At the PBEsol level, CrB-type NiB (+3% shear, axes [010] and [100]) shows a density of states within about 0.2 eV of the Fermi level of 0.287 states/eV per atom, a mean Fermi velocity of 4.544 10⁵ m/s, an energy relative to the unstrained cell of 3.064 meV/atom and a shear stress of 4.184 GPa. According to PBEsol, EuAg4Sb2 [#166] (remark: without LO-TO splitting) has a top optical phonon of 154 cm-1.